| crystal | symmetry | system | functional | remark | result |
|---|---|---|---|---|---|
| a-InGaZnO4 terminated by OH at an areal density of 6.9 nm⁻² | - | band of the O-H stretch of weakly hydrogen-bonded OH bonded to Ga and In (one mode per cell) at the reacting site before the step O-Si(SiCl3)Cl2* + H2O → O-Si(SiCl3)Cl(OH)* + HCl (earlier: Si2Cl6 binds at O-H and loses Cl as HCl; SiCl3 = trichlorosilyl), in-plane cell area of 1.2 nm² | PBEsol | not checked against measurements; one small patch, and a learned potential made the glass | infrared intensity (per cell, field normal to the surface) 42 km/mol |
| low-cristobalite SiO2(101) carrying 4.9 single (Q³) SiOH groups per 100 Å² | - | reaction Ge-O-H* + TiCl4 → Ge-O-TiCl3* + HCl (next cycle's ligand exchange; following O-H* + GeCl4 → O-GeCl3* + HCl and then O-GeCl3* + H2O → O-GeCl2(OH)* + HCl and then O-GeCl2(OH)* + H2O → O-GeCl(OH)2* + HCl and then O-GeCl(OH)2* + H2O → O-Ge(OH)3* + HCl; the grafted Ge is bonded to one O of the surface), in-plane supercell area of 1.63 nm² | transition-state theory on RPBE//r²SCAN+rVV10 | r2SCAN+rVV10 missed its lab check on barriers | log10 of the rate of crossing the barrier in s⁻¹ (from the gas at 1 Torr, per free site, 100 °C) -9.9; log10 of the rate of crossing the barrier in s⁻¹ (from the gas at 1 Torr, per free site, 200 °C) -7.5; log10 of the rate of crossing the barrier in s⁻¹ (from the gas at 1 Torr, per free site, 300 °C) -5.8; log10 of the rate of crossing the barrier in s⁻¹ (from the gas at 1 Torr, per free site, 400 °C) -4.7 |
| zinc-blende gallium(III) antimonide | F-43m, no. 216 | hydrogen–gallium complex (H(i)–Ga(Sb)), charge -1, atom: Sb with 4 Ga at 2.64 to 2.68 Å, 4.0 Å from the defect | HSE06 ΔSCF on r²SCAN geometries | such values missed their lab check, which had only other elements; one k-point can split like atoms by about 0.3 eV | core-level Sb 3d binding-energy shift (relative to the perfect crystal) -0.30 eV |
| substitutional N on an O site near the amorphous Al2O3/amorphous InGaZn4O7 interface | - | distance to interface 1 = 0.0 Å, in a-Al2O3, nearest neighbors 2 × Al, 2 × Zn | HSE06 | one site in one model; a metastable level; not converged with the cell's size; this method missed its lab check; includes rebonding | mass-weighted displacement ΔQ between the charge states (+1/0) 14.5 amu^½ Å |
| otherwise passivated Si(001)-(2×1):H surface | - | reaction GeCl3* + H* → GeCl2* + HCl(g) (elimination from an adsorbed fragment; the group's Cl leaves with the other site's H) at the two atoms of one dimer (Si-GeCl3 and Si-H), in-plane supercell area of 2.36 nm² | HSE06-D3(BJ)//r²SCAN+rVV10 with a ωB97M-V cluster correction | not checked against measurements; the saddle may be that of another motion | activation barrier 2.94 eV |
| dinickel silicide (Ni2Si) | Pnma, no. 62 | lithium in an interstitial position (Li(i)) | PBEsol on r²SCAN geometries | not checked against measurements | solution energy (against bulk Li) 2.79 eV |
| m-hafnium dioxide | - | nitrogen–lanthanum complex (N(O)–La(Hf)), charge -1, spin 1/2, on the O site with 4 Hf at a mean 2.20 Å, about C1 symmetry, nucleus: O with 3 Hf at 2.05 to 2.15 Å, 2.79 Å from the atom with the most spin | HSE06 | this charge is never the stable one | isotropic ¹⁷O hyperfine coupling a -8.67 MHz; axial ¹⁷O hyperfine coupling b (A∥ = a + 2b) -5.56 MHz; quadrupole coupling eQVzz/h of ¹⁷O -0.70 MHz; field-gradient asymmetry η 0.52; net spin on the atom (in its Voronoi cell) 0.032 electrons; net s spin on the atom (in its PAW sphere) 0.001 electrons |
| trinickel silicide (Ni3Si) | Pm-3m, no. 221 | random distribution of Ni on the Si sublattice, starting from ferromagnetic order, with defects on 23% of silicon positions, or 5.8 out of 100 sites in the crystal | r²SCAN on PBEsol geometries | this functional tends to overestimate metals' moments | density of states at the Fermi level 0.84 states/(eV atom) |
| CH3OH(a) → CH2OH(a) + H(a) on the Ir(111) surface with a preadsorbed oxygen density of 9.7 atoms/nm² | - | in-plane cell area 1.03 nm² | r²SCAN+rVV10//rev-vdW-DF2 | not checked against measurements; the layer rearranges into a higher form than its reference, and a lower one may exist; the search may have missed a lower arrangement of the layer | reaction energy (each species adsorbed separately) 0.62 eV |
| hydroxylated α-Al2O3(0001), with 15.3 bridging OH per nm² | - | band of the twist of CH2 bonded to two C (one mode per cell) at the reacting site after the step O-H* + Si(nPr)Cl3 → O-Si(nPr)Cl2* + HCl, 1.4 nm² cell | PBEsol | such values missed their lab check in r2SCAN+rVV10; the product may have lower forms | harmonic wavenumber 1269 cm-1 |
| bare Rh(111) | - | band of the antisymmetric C-H stretch of CH3 bonded to Al (2 modes per cell) at the reacting site after the step AlMe3 → AlMe2* + Me*, 1.0 nm² cell | PBEsol | the product may have lower forms | mean length of the stretching bonds 1.103 Å |
| gas-phase reaction between SiF4 and SiF2 yielding the insertion product SiF3SiF3 | - | - | transition-state theory with Eckart tunneling on ωB97M-V//ωB97X-D3(BJ) | this method missed its lab check on rates; may be far slower at low pressure | log10 of the rate constant in cm³ molecule⁻¹ s⁻¹ (100 °C, high-pressure limit) -25.9; log10 of the rate constant in cm³ molecule⁻¹ s⁻¹ (200 °C, high-pressure limit) -23.3; log10 of the rate constant in cm³ molecule⁻¹ s⁻¹ (300 °C, high-pressure limit) -21.6; log10 of the rate constant in cm³ molecule⁻¹ s⁻¹ (400 °C, high-pressure limit) -20.4 |
| vacuum-separated ZrO2 (100) slab containing 6 cation planes and constructed from the non-centrosymmetric orthorhombic structure (space group Pca2_1) | - | c is the polar axis, 1×2 in-plane supercell, bare, 1 Ge on Zr sites per 51 Å² cell, in the film's middle layers | r²SCAN+rVV10 | not checked against measurements; includes the doped film's leaving its phase | mean change on doping in the bond vectors of cation layer 1 (counted from the surface, mean of both faces) 0.21 Å; mean change on doping in the bond vectors of cation layer 2 (counted from the surface, mean of both faces) 0.36 Å; mean change on doping in the bond vectors of cation layer 3 (counted from the surface, mean of both faces) 0.41 Å |
| Cu3Al | Pmmn, no. 59 | vacancy–oxygen complex (v(Al)–O(i)), axes labelled so that a is shorter than b | PBEsol + defect scattering theory | not checked against measurements; only metastable, as the same atoms are lower as a pair | residual resistivity in the dilute limit (averaged over directions) 15.1 μΩ cm per at.% |
| InAl3P4 | P-43m | Mg on Al's site, an ordered alloy | DD-RSH-CAM | not converged with the cell's size; this method missed its lab check on levels | zero phonon line (electron capture at charge 0) 2.35 eV; relaxation energy (electron capture at charge 0) 0.20 eV; mean phonon energy (electron capture at charge 0) 37 meV; lower bound on the Huang Rhys factor (electron capture at charge 0) 5.3; classical barrier to nonradiative capture (electron capture at charge 0) 5.92 eV; emission peak if radiative (electron capture at charge 0) 2.15 eV |
| cleavage of the Si-N bond in Si(NH2)(OH)2-N(SiH3)2 (Si3N4 cluster model) by aqueous HF in the presence of H3PO4 | - | 3 additional explicit water molecules, 1 M preassociated etchant, associative pathway | PBE0-D3(BJ)/SMD//B3LYP-D4 | this method missed its lab check; probably overstates the barrier, as another protonated group would leave first; ωB97M-V's Si-N barriers are far below those from measured etch rates | Gibbs energy barrier at 25 °C (largest rise from the reactants or any minimum reached first) 24.6 kJ/mol; log10 of the Eyring rate per bond in s⁻¹ (25 °C, 1 mol/L of preassociated etchant) 8.5 |
| aqueous-phase deprotonation reaction [Hf(C2H5NO2)(OH)2(H2O)3]²⁺ → [Hf(C2H4NO2)(OH)2(H2O)3]⁺ + H⁺ | - | ligand, in any protonation state: glycinate | r²SCAN-D4/SMD//B3LYP-D4 with 12 explicit outer waters | the same calculation in ωB97M-V/SMD missed its lab check; the method's mean absolute error on like measurements is 2.6 log units | pKa at 25 °C 3.3 |
| uncovered (100) face of copper | - | surface Cu atom (bonded to 8 Cu, and to 2 O of the adsorbate; level with the adsorbate-free surface's top heavy atom) beside reacted H2O2 (split into 2 × OH (on Cu)), adsorbed at a surface density of 0.99 × 10¹⁴ per cm² | r²SCAN+rVV10 | other products may be lower | shortest bond length Cu-Cu 2.50 Å; longest bond length Cu-Cu 2.56 Å; bond length Cu-O (to the adsorbate) 2.15 Å |
| the reaction Ru(Me-amd)2(CO)2* → Ru(Me-amd)(CO)2* + Me-amd* on Al-terminated RuAl(100) precovered with 1.9 Me-amd per nm² | - | 1.61 nm² cell, Me-amd: N,N'-dimethylacetamidinate | harmonic transition-state theory on r²SCAN+rVV10//rev-vdW-DF2 | the same calculation in rev-vdW-DF2 missed its lab check on clean surfaces' barriers; any barrier to entering the layer is left out; DFT didn't follow the whole path; may be too fast, as any rise to the separated fragments isn't counted | log10 of the reaction probability per collision from the gas (300 °C, if the layer doesn't block it) 0.0 |
| alpha-gallium(III) nitride | - | zinc–indium complex (Zn(Ga)–In(Ga)), charge -1, atom: In with 4 N at 2.08 to 2.12 Å, part of the defect | PBEsol ΔSCF on r²SCAN geometries | such values missed their lab check, which had only other elements | core-level In 3d binding-energy shift (relative to In on Ga's site at charge 0) -0.47 eV |
| five-coordinate site of ScF3(100) | - | reaction Sc* + 3 F* + 3 Hacnac(g) → Sc vacancy + Sc(acnac)3(g) + 3 HF(g) (acnac = 4-iminopent-2-en-2-olate) at a top Sc atom (originally bonded to 5 F), surface area of 1.62 nm² per cell | RPBE//r²SCAN+rVV10 | r2SCAN+rVV10 missed its lab check on which materials etch; includes a rearrangement of the surface; the vacancy's form may be peculiar to r2SCAN+rVV10 | overall reaction energy per atom removed 5.21 eV |
| interstitial H near the interface of amorphous HfO2 on amorphous In2O3 | - | 2.3 Å into the amorphous In2O3 from interface 1, bonded to 1 O at charge +1, bonded to 2 In at charge -1 | TASK | one site in one model; shallow levels aren't counted; includes a wider rearrangement of the stack | stable charge across the gap of amorphous In2O3 1 e |
| reaction Al(CH3)2Cl* → Al(CH3)Cl* + CH3* on Al-terminated θ-CuAl2(001) precovered with 3.8 (Cp) per nm² | - | in-plane cell area 1.83 nm² | r²SCAN+rVV10//rev-vdW-DF2 | the same calculation in rev-vdW-DF2 missed its lab check on clean surfaces' barriers; the surface itself rearranges; an adsorbed state may be short-lived; the barrier may be far too high, as the path may not begin at the reactant's lowest pose; the layer rearranges into a higher form than its reference, and a lower one may exist; the search may have missed a lower arrangement of the layer | activation barrier from the adsorbed reactant 1.65 eV |
| hydrolysis of the Zr–O bond in the ZrO2 cluster model Zr(OH)3-OZr(OH)3 by H2O in aqueous solution | - | in water alone, 1 additional explicit solvent water, hydrolytic cleavage | ωB97M-V/SMD//B3LYP-D4 | this method missed its lab check; the change with temperature is unreliable; the metal has fewer neighbors than in many solids, so may react far more easily than its film; the metal may hold too few waters; ωB97M-V's barriers on metals are below measured ones; forms with a further bridge, which can be much lower, were left out | Gibbs energy barrier at 80 °C (largest rise from the reactants or any minimum reached first) 50.4 kJ/mol; log10 of the Eyring rate per bond in s⁻¹ (80 °C, in pure water) 5.4; Gibbs energy barrier at 160 °C (largest rise from the reactants or any minimum reached first) 51.0 kJ/mol; log10 of the Eyring rate per bond in s⁻¹ (160 °C, in pure water) 6.8 |
| reaction AlH3(N(CH3)3)* → AlH3* + N(CH3)3* on Al/Ni-terminated NiAl(110) precovered with 0.6 iPr-amd per nm² | - | 1.64 nm² cell, iPr-amd: N,N'-diisopropylacetamidinate | RPBE//rev-vdW-DF2 | only an estimate, as no saddle converged | activation barrier from the adsorbed reactant 0.69 eV; energy of the transition state relative to the gas-phase reactant -0.26 eV |
| reaction Ru(Me-amd)2(CO)2* → Ru(Me-amd)2(CO)* + CO* on Ru(0001) precovered with 13.2 Al per nm² | - | 1.59 nm² cell, Me-amd: N,N'-dimethylacetamidinate | optB88-vdW//rev-vdW-DF2 | the same calculation in rev-vdW-DF2 missed its lab check on clean surfaces' barriers; the surface itself rearranges; the search may have missed a lower arrangement of the layer; the clean surface was searched harder than the layer; it binds differently on the clean surface | energy of the transition state less that on the clean surface, both relative to the gas 3.90 eV |
| wurtzite aluminium nitride | P6_3mc, no. 186 | hydrogen–germanium complex (H(i)–Ge(Al)), charge -1, spin 1/2, about Cs symmetry, nucleus: N with 3 Al at 1.85 to 1.89 Å and 1 Ge at 2.01 Å, 2.01 Å from the atom with the most spin, mean of 2 alike | PBEsol on HSE06 geometries | this charge is never the stable one | isotropic ¹⁴N hyperfine coupling a 36.1 MHz; axial ¹⁴N hyperfine coupling b (A∥ = a + 2b) 3.94 MHz; quadrupole coupling eQVzz/h of ¹⁴N 1.40 MHz; net spin on the atom (in its Voronoi cell) 0.091 electrons |
| Pt on W's site in amorphous W2C | - | mean over sites | PBEsol on r²SCAN geometries | not checked against measurements; a learned potential made the glass; only 1 site gave a value; sites were chosen for an easy hop of the host's atom | binding energy to a neighbouring W vacancy (positive if they attract) -0.78 eV; barrier to hop into a neighbouring W vacancy 0.95 eV; activation energy of the vacancy hop relative to W's own (barrier difference less binding) 0.78 eV |
| N_O with added H near the a-Al2O3/a-InGaZnO4 interface | - | 6.6 Å deep in a-InGaZnO4, measured from interface 2 | HSE06 | one site in one model; a metastable level; the glass itself may hold the carrier; the passivant doesn't stay bonded at the defect; includes a wider rearrangement of the stack; this method missed its lab check | transition level above valence band of amorphous InGaZnO4 (+1/0) 0.93 eV |
| isolated Ag_ad on pseudomorphic Ag_2ML/Pt(111) | - | - | r²SCAN+rVV10 | this method missed its lab check on metal adatoms; the slab's magnetism may be an artefact; the added element's arrangement is assumed | adsorption energy from the free atom (negative if bound) -2.466 eV |
| dimer-reconstructed Ge(100)-(2×1) surface with each dimer atom capped by one I | - | etch step (*Ge)2(*GeI)GeI + H2O(g) → (*Ge)2GeI(OH) + *GeHI (H2O breaking the Ge-Ge dimer bond), surface area of 1.28 nm² per cell | r²SCAN+rVV10 | - | length of the new Ge-O bond in the product 1.80 Å; length of the new Ge-H bond in the product 1.55 Å |
| interfacial Ge in the Mo(110)/Ti-TiN(111) coincidence interface (Ti-terminated TiN) | - | A = 0.98 nm² per solute, coincidence lattice of 14:13 surface meshes, azimuthal rotation 0.8°, TiN strained by 0.2% and -2.7% | RPBE | not checked against measurements; an idealized interface, with no sites tried inside the TiN | segregation energy from a substitutional site in bulk Mo (negative if bound) (most stable site) -0.58 eV |